{"formula": "tetragonal LiCrAl6", "sg": "P4/mmm", "xc": "r2SCAN meta-GGA", "Cr 3d electron count per atom (filled states)": 5.3, "band center ε_3d − EF of occupied Cr states [eV]": -2.12, "Al 3p electron count per atom (filled states)": 2.3, "band center ε_3p − EF of occupied Al states [eV]": -4.07}
{"formula": "CaCu5In2", "sg": "Immm", "xc": "r2SCAN meta-GGA", "Cu 3d electron count per atom (filled states)": 9.8, "band center ε_3d − EF of occupied Cu states [eV]": -3.07, "In 5s electron count per atom (filled states)": 1.5, "band center ε_5s − EF of occupied In states [eV]": -5.45, "In 5p electron count per atom (filled states)": 2.5, "band center ε_5p − EF of occupied In states [eV]": -2.78}
{"formula": "rhombohedral PbEuBr4", "sg": "R-3m", "xc": "r2SCAN+rVV10", "Pb 6s electron count per atom (filled states)": 1.9, "band center ε_6s − EF of occupied Pb states [eV]": -9.24, "Pb 6p electron count per atom (filled states)": 1.3, "Eu 5d electron count per atom (filled states)": 1.2, "Eu 4f electron count per atom (filled states)": 7.0, "band center ε_4f − EF of occupied Eu states [eV]": -0.19}
{"formula": "C9H4MnN2O4", "sg": "P21/c", "xc": "r2SCAN+rVV10", "N 2p electron count per atom (filled states)": 3.5, "centroid of the occupied N 2p PDOS (E_VBM = 0) [eV]": -5.98, "H 1s electron count per atom (filled states)": 0.6, "centroid of the occupied H 1s PDOS (E_VBM = 0) [eV]": -7.45}
{"formula": "C12H20Cl2N2O2Pd", "sg": "P21", "xc": "r2SCAN+rVV10", "N 2p electron count per atom (filled states)": 3.5, "centroid of the occupied N 2p PDOS (E_VBM = 0) [eV]": -4.99, "H 1s electron count per atom (filled states)": 0.7, "centroid of the occupied H 1s PDOS (E_VBM = 0) [eV]": -4.90, "Pd 4d electron count per atom (filled states)": 8.7, "centroid of the occupied Pd 4d PDOS (E_VBM = 0) [eV]": -1.62}
{"formula": "monoclinic RbIrF5", "sg": "C2/c", "xc": "r2SCAN meta-GGA", "Rb 4p electron count per atom (filled states)": 6.0, "centroid of the occupied Rb 4p PDOS (E_VBM = 0) [eV]": -8.91, "Ir 5d electron count per atom (filled states)": 6.4, "centroid of the occupied Ir 5d PDOS (E_VBM = 0) [eV]": -3.26, "F 2p electron count per atom (filled states)": 5.6, "centroid of the occupied F 2p PDOS (E_VBM = 0) [eV]": -4.51}
{"formula": "rhombohedral Fe4CoGe2", "sg": "R-3m", "xc": "r2SCAN meta-GGA", "Ge 4p electron count per atom (filled states)": 3.2, "band center ε_4p − EF of occupied Ge states [eV]": -4.61}
{"formula": "SrZrSi2O7", "sg": "C2", "xc": "r2SCAN meta-GGA", "Zr 4d electron count per atom (filled states)": 1.7, "centroid of the occupied Zr 4d PDOS (E_VBM = 0) [eV]": -3.19, "Si 3p electron count per atom (filled states)": 0.9, "centroid of the occupied Si 3p PDOS (E_VBM = 0) [eV]": -3.93, "O 2p electron count per atom (filled states)": 5.1, "centroid of the occupied O 2p PDOS (E_VBM = 0) [eV]": -2.27}
{"formula": "tetragonal MnRh4ZnGa2", "sg": "P4/mmm", "xc": "r2SCAN meta-GGA", "Mn 3d electron count per atom (filled states)": 5.5, "band center ε_3d − EF of occupied Mn states [eV]": -2.90, "Rh 4d electron count per atom (filled states)": 8.5, "band center ε_4d − EF of occupied Rh states [eV]": -2.59, "Zn 3d electron count per atom (filled states)": 10, "band center ε_3d − EF of occupied Zn states [eV]": -7.18}
{"formula": "orthorhombic Gd2Pt3InGa4", "sg": "Cmc2_1", "xc": "r2SCAN meta-GGA", "In 5s electron count per atom (filled states)": 1.0, "band center ε_5s − EF of occupied In states [eV]": -5.91, "In 5p electron count per atom (filled states)": 1.9, "band center ε_5p − EF of occupied In states [eV]": -3.61, "Ga 4s electron count per atom (filled states)": 1.1, "band center ε_4s − EF of occupied Ga states [eV]": -6.71}
{"formula": "MoNi3Pt", "sg": "P-1", "xc": "r2SCAN meta-GGA", "Mo 4d electron count per atom (filled states)": 5.3, "band center ε_4d − EF of occupied Mo states [eV]": -3.15, "Ni 3d electron count per atom (filled states)": 8.8, "band center ε_3d − EF of occupied Ni states [eV]": -1.90, "Pt 5d electron count per atom (filled states)": 8.9, "band center ε_5d − EF of occupied Pt states [eV]": -4.25}
{"formula": "orthorhombic Sr6MgCu2", "sg": "Immm", "xc": "r2SCAN meta-GGA", "Cu 3d electron count per atom (filled states)": 9.9, "band center ε_3d − EF of occupied Cu states [eV]": -2.76}
{"formula": "tetragonal FePdTeO6", "sg": "P4_2nm", "xc": "r2SCAN+U", "Te 5p electron count per atom (filled states)": 1.3, "centroid of the occupied Te 5p PDOS (E_VBM = 0) [eV]": -7.08, "O 2p electron count per atom (filled states)": 5.0, "centroid of the occupied O 2p PDOS (E_VBM = 0) [eV]": -4.29}
{"formula": "monoclinic Li4TiTcO6", "sg": "C2", "xc": "r2SCAN meta-GGA", "Ti 3d electron count per atom (filled states)": 2.0, "centroid of the occupied Ti 3d PDOS (E_VBM = 0) [eV]": -4.57, "Tc 4d electron count per atom (filled states)": 4.8, "centroid of the occupied Tc 4d PDOS (E_VBM = 0) [eV]": -3.46, "O 2p electron count per atom (filled states)": 5.1, "centroid of the occupied O 2p PDOS (E_VBM = 0) [eV]": -3.70}
{"formula": "tetragonal Ba2SrIn2O6", "sg": "I4/mmm", "xc": "r2SCAN meta-GGA", "O 2p electron count per atom (filled states)": 5.2, "centroid of the occupied O 2p PDOS (E_VBM = 0) [eV]": -1.63}
{"formula": "Zr3Ru2Ga4", "sg": "C2/m", "xc": "r2SCAN meta-GGA", "Zr 4d electron count per atom (filled states)": 3.0, "band center ε_4d − EF of occupied Zr states [eV]": -2.10, "Ru 4d electron count per atom (filled states)": 7.4, "band center ε_4d − EF of occupied Ru states [eV]": -2.35, "Ga 4s electron count per atom (filled states)": 1.1, "band center ε_4s − EF of occupied Ga states [eV]": -6.93}
{"formula": "cubic PdPtCuSb", "sg": "F-43m", "xc": "r2SCAN meta-GGA", "Sb 5s electron count per atom (filled states)": 1.6, "band center ε_5s − EF of occupied Sb states [eV]": -10.26, "Sb 5p electron count per atom (filled states)": 3.3, "band center ε_5p − EF of occupied Sb states [eV]": -4.95}
{"formula": "tetragonal Nb3Fe5B2", "sg": "P4/mbm", "xc": "r2SCAN meta-GGA", "Nb 4d electron count per atom (filled states)": 4.2, "band center ε_4d − EF of occupied Nb states [eV]": -2.88, "Fe 3d electron count per atom (filled states)": 6.8, "band center ε_3d − EF of occupied Fe states [eV]": -2.24, "B 2p electron count per atom (filled states)": 2.7, "band center ε_2p − EF of occupied B states [eV]": -4.21}
{"formula": "triclinic nickel titanium trioxide", "sg": "P1", "xc": "r2SCAN+U", "Ni 3d electron count per atom (filled states)": 8.2, "centroid of the occupied Ni 3d PDOS (E_VBM = 0) [eV]": -3.11, "Ti 3d electron count per atom (filled states)": 1.9, "centroid of the occupied Ti 3d PDOS (E_VBM = 0) [eV]": -4.10, "O 2p electron count per atom (filled states)": 5.0, "centroid of the occupied O 2p PDOS (E_VBM = 0) [eV]": -3.52}
{"formula": "orthorhombic ZrNiRuZn", "sg": "Pmmm", "xc": "r2SCAN meta-GGA", "Zn 3d electron count per atom (filled states)": 9.9, "band center ε_3d − EF of occupied Zn states [eV]": -7.43}
{"formula": "Ca3Ni4In7", "sg": "C2/m", "xc": "r2SCAN meta-GGA", "Ni 3d electron count per atom (filled states)": 9.0, "band center ε_3d − EF of occupied Ni states [eV]": -1.46, "In 5s electron count per atom (filled states)": 1.2, "band center ε_5s − EF of occupied In states [eV]": -5.71, "In 5p electron count per atom (filled states)": 2.4, "band center ε_5p − EF of occupied In states [eV]": -2.86}
{"formula": "BaRhIrGa2", "sg": "I-4m2", "xc": "r2SCAN meta-GGA", "Ga 4s electron count per atom (filled states)": 1.3, "band center ε_4s − EF of occupied Ga states [eV]": -6.73, "Ga 4p electron count per atom (filled states)": 2.3, "band center ε_4p − EF of occupied Ga states [eV]": -2.85}
{"formula": "tetragonal Pd12SnSb3", "sg": "P4/mmm", "xc": "r2SCAN meta-GGA", "Sb 5s electron count per atom (filled states)": 1.6, "band center ε_5s − EF of occupied Sb states [eV]": -10.14, "Sb 5p electron count per atom (filled states)": 3.1, "band center ε_5p − EF of occupied Sb states [eV]": -5.05}
{"formula": "trigonal NiCoPuO6", "sg": "P-31c", "xc": "r2SCAN+U", "Ni 3d electron count per atom (filled states)": 8.1, "centroid of the occupied Ni 3d PDOS (E_VBM = 0) [eV]": -3.02, "Co 3d electron count per atom (filled states)": 7.1, "centroid of the occupied Co 3d PDOS (E_VBM = 0) [eV]": -2.67, "Pu 6d electron count per atom (filled states)": 1.5, "centroid of the occupied Pu 6d PDOS (E_VBM = 0) [eV]": -4.51}
{"formula": "tetragonal YNi4Cu8", "sg": "I4/mmm", "xc": "r2SCAN meta-GGA", "Y 4d electron count per atom (filled states)": 2.3, "band center ε_4d − EF of occupied Y states [eV]": -3.15, "Ni 3d electron count per atom (filled states)": 9.0, "band center ε_3d − EF of occupied Ni states [eV]": -1.71, "Cu 3d electron count per atom (filled states)": 9.8, "band center ε_3d − EF of occupied Cu states [eV]": -3.08}
{"formula": "tetragonal ordered SrCu2Sn1.5Ge0.5", "sg": "P-4m2", "xc": "r2SCAN meta-GGA", "Cu 3d electron count per atom (filled states)": 9.7, "band center ε_3d − EF of occupied Cu states [eV]": -3.19, "Sn 5s electron count per atom (filled states)": 1.6, "band center ε_5s − EF of occupied Sn states [eV]": -7.41, "Sn 5p electron count per atom (filled states)": 3.4, "band center ε_5p − EF of occupied Sn states [eV]": -2.54}
{"formula": "tetragonal ordered In0.8Ga0.2", "sg": "P4/nbm", "xc": "r2SCAN meta-GGA", "In 5s electron count per atom (filled states)": 1.2, "band center ε_5s − EF of occupied In states [eV]": -4.67, "In 5p electron count per atom (filled states)": 1.7, "band center ε_5p − EF of occupied In states [eV]": -3.57, "Ga 4s electron count per atom (filled states)": 1.1, "band center ε_4s − EF of occupied Ga states [eV]": -6.20}
{"formula": "ZrCoSn", "sg": "P-62m", "xc": "r2SCAN meta-GGA", "Sn 5p electron count per atom (filled states)": 3.0, "band center ε_5p − EF of occupied Sn states [eV]": -3.45}
{"formula": "cubic dicalcium stannide", "xc": "r2SCAN meta-GGA", "Sn 5s electron count per atom (filled states)": 1.7, "centroid of the occupied Sn 5s PDOS (E_VBM = 0) [eV]": -6.10, "Sn 5p electron count per atom (filled states)": 4.6, "centroid of the occupied Sn 5p PDOS (E_VBM = 0) [eV]": -0.56}
{"formula": "monoclinic LaNiPtSn2", "sg": "P2_1/m", "xc": "r2SCAN meta-GGA", "La 5d electron count per atom (filled states)": 2.1, "band center ε_5d − EF of occupied La states [eV]": -2.50, "La 4f electron count per atom (filled states)": 0.2, "band center ε_4f − EF of occupied La states [eV]": -1.73, "Ni 3d electron count per atom (filled states)": 8.9, "band center ε_3d − EF of occupied Ni states [eV]": -1.73}
{"formula": "Zr2ZnSb3", "sg": "P-4m2", "xc": "r2SCAN meta-GGA", "Zr 4d electron count per atom (filled states)": 3.3, "band center ε_4d − EF of occupied Zr states [eV]": -1.99, "Zn 3d electron count per atom (filled states)": 10, "band center ε_3d − EF of occupied Zn states [eV]": -7.36, "Sb 5s electron count per atom (filled states)": 1.6, "band center ε_5s − EF of occupied Sb states [eV]": -9.39}
{"formula": "monoclinic La3AgSn", "sg": "C2/m", "xc": "r2SCAN meta-GGA", "La 5d electron count per atom (filled states)": 2.2, "band center ε_5d − EF of occupied La states [eV]": -1.41, "La 4f electron count per atom (filled states)": 0.1, "band center ε_4f − EF of occupied La states [eV]": -1.09, "Ag 4d electron count per atom (filled states)": 9.7, "band center ε_4d − EF of occupied Ag states [eV]": -5.09}